Computed values

Within r2SCAN+U, magnesium tellurite in Pnma is found to have an enthalpy of formation of -1.94 eV atom⁻¹. a BaCaZr2O6(100) slab in Imm2 was studied in the study of adsorption in HSE06 (starting from r2SCAN's structures), where its HSE06 ΔE_ads(F) equals 0.44 eV.